compound	functional	density of states N(E) averaged over approximately E_F ± 0.4 eV [states/eV per atom]
A15 Mo3Ge	WC	0.514